First-principles data

When CaPdCuGa (space group R3m) is calculated with HSE, the calculated energy gap is 0.00 eV.

When the hexagonal In₃PtSn₂Y₃ (101̄0) surface (space group P6̄2m, no. 189) (19.5 Å film) is calculated with rev-vdW-DF2, the calculated energy gap is 0.00 eV.

We ran HSE on the tetragonal Ge₆Ir₄La (001) surface (space group I4̄2m, no. 121) (13.4 Å film) and found that its calculated energy gap is 0.00 eV.

When trigonal AcLi₃P₂ (space group P3̄m1, no. 164) is calculated with HSE, the calculated energy gap is 1.24 eV.

We ran TM on NaLi2Nb3Rh3In3 (space group Imm2) and found that its calculated energy gap is 0.63 eV.

When Ti3TaNb (space group C2/m) is calculated with HSE, the calculated energy gap is 0.00 eV.

When monoclinic Cd₃MgS₂Te₄Zn₂ (space group Cm, no. 8) is calculated with HSE, the calculated energy gap is 1.65 eV.

When Zr3Ti2Ag (space group P4/mmm) is calculated with DFT-LDA, the calculated energy gap is 0.00 eV.

When tetragonal AlNi₄ (space group I4/m, no. 87) is calculated with DFT-LDA, the calculated energy gap is 0.00 eV.

We ran r2SCAN+SOC on the tetragonal Hf₂N₅Zr₃ (001) surface (space group I4/mmm, no. 139) (11.3 Å film) and found that its calculated energy gap is 0.00 eV.

We ran WC on monoclinic Au₂Ni₆Pb₅Sn₇ (space group Pm, no. 6) and found that its calculated energy gap is 0.00 eV.

When the tetragonal GaNbZr (100) surface (space group I4/mmm, no. 139) (5.7 Å film) is calculated with r²SCAN, the calculated energy gap is 0.00 eV.

When the monoclinic Ge₃NbSiTi (100) surface (space group C2, no. 5) (4.3 Å film) is calculated with GGA-PBEsol, the calculated energy gap is 0.00 eV.

We ran HSE on the (11-20) surface of IrNi2Sb6 (space group P-31m) (6.6 Å film) and found that its calculated energy gap is 0.00 eV.

We ran r2SCAN+D3(BJ) on the (100) surface of La2Ag2O5 (space group C2/m) (18.4 Å film) and found that its calculated energy gap is 0.00 eV.

When a slab model of the (100) surface of BaCoSi₂ (about 10 Å thick (on the ordered crystal's own axes), with La for the outermost Ba) is calculated with HISS, the calculated energy gap is 0.00 eV.